Computed values

| compound | space group | method | remark | phonon cutoff frequency ν_max, excluding LO–TO splitting [cm⁻¹] | phonon zero-point energy [eV per atom] | lattice vibrational entropy at T = 298 K per mol of formula units [J/(mol K)] |
|---|---|---|---|---|---|---|
| orthorhombic Pd5Al | #62 | rev-vdW-DF2 | - | 307 | 0.030 | 207.3 |
| hexagonal Cu3P | - | rev-vdW-DF2 | - | 326 | 0.029 | 151.8 |
| Cu3N | Pm-3m | rev-vdW-DF2 | - | 641 | 0.047 | 123.9 |
| hcp Co | - | rev-vdW-DF2 | - | 296 | 0.039 | 27.0 |
| beta-SiB3 | - | rev-vdW-DF2 | - | 1065 | 0.111 | 36.3 |
| Co2Al9 | P21/c | rev-vdW-DF2 | - | 432 | 0.045 | 270.3 |
| RuP3 | P-1 | rev-vdW-DF2 | - | 512 | 0.058 | 76.2 |
| tetragonal Zr3Si | #86 | rev-vdW-DF2 | - | 336 | 0.034 | 127.8 |
| body-centered cubic Mo | - | rev-vdW-DF2 | - | 262 | 0.036 | 28.6 |
| tetragonal Zr2Si | #140 | rev-vdW-DF2 | - | 336 | 0.039 | 83.2 |
| rock-salt HfN | #225 | rev-vdW-DF2 | - | 526 | 0.058 | 46.3 |
| monoclinic RhZn13 | #12 | rev-vdW-DF2 | - | 251 | 0.023 | 576.8 |
| γ-Nb4N3 | - | rev-vdW-DF2 | - | 611 | 0.061 | 149.2 |
| rhombohedral WCl3 | #148 | rev-vdW-DF2 | has imaginary modes; open d shells are described poorly without a U | 361 | 0.035 | 134.9 |
| B82-Zr2Al | - | rev-vdW-DF2 | - | 301 | 0.034 | 94.7 |
| fluorite-type NiSi2 | - | rev-vdW-DF2 | - | 380 | 0.048 | 68.9 |
| β-Mo8O23 | - | rev-vdW-DF2 | its phonons are doubtful | 994 | 0.072 | 583.1 |
| cubic CoN | #216 | rev-vdW-DF2 | has imaginary modes | 637 | 0.068 | 43.5 |
| Ir2Si | Pnma | rev-vdW-DF2 | - | 392 | 0.036 | 94.9 |
| monoclinic MoP4 | #15 | rev-vdW-DF2 | - | 516 | 0.058 | 96.6 |
| rhombohedral PtBr3 | #148 | rev-vdW-DF2 | - | 230 | 0.024 | 168.9 |
| hexagonal Ni3N | - | rev-vdW-DF2 | - | 612 | 0.052 | 97.5 |
| cubic NbC | - | rev-vdW-DF2 | - | 640 | 0.069 | 37.3 |
| cubic VZn3 | #221 | rev-vdW-DF2 | - | 277 | 0.032 | 126.0 |
| 3C-SiC | #216 | rev-vdW-DF2 | - | 872 | 0.108 | 17.4 |
| orthorhombic Co3B | #62 | rev-vdW-DF2 | - | 625 | 0.053 | 90.2 |
| monoclinic ZrCl4 | #13 | rev-vdW-DF2 | has imaginary modes | 400 | 0.032 | 184.1 |
| orthorhombic WP | - | rev-vdW-DF2 | - | 412 | 0.045 | 52.2 |
| L10 PdZn | P4/mmm | rev-vdW-DF2 | - | 221 | 0.026 | 72.9 |
| 3R-ZrCl2 | - | rev-vdW-DF2 | - | 341 | 0.040 | 82.2 |
| rhombohedral CoF3 | #167 | rev-vdW-DF2 | open d shells are described poorly without a U | 571 | 0.066 | 69.8 |
| Mo5Al22 | Fdd2 | rev-vdW-DF2 | - | 421 | 0.045 | 648.4 |